Simulation summary

Compound & Symmetry & Method & Remark & Result & experiment \\
\hline
neodymium orthoferrite (NdFeO$_3$) & - & HSEsol & 4f levels left out & calculated direct gap E$_g$^dir 3.52 eV & optical gap = 2.06 eV (orthorhombic) \\
YbFe2O4 & R-3m & revPBE+D3 & D3 may have made this false & spin contribution to the Yb magnetic moment 0.47 Bohr magnetons; spin contribution to the Fe magnetic moment 3.34 Bohr magnetons; spin contribution to the O magnetic moment 0.17 Bohr magnetons & - \\